scandium(III) chloride in R-3, (0001)-plane biaxial strain: +1.5%; PBE+D3(BJ); strain normal to the (0001) plane: -0.475 %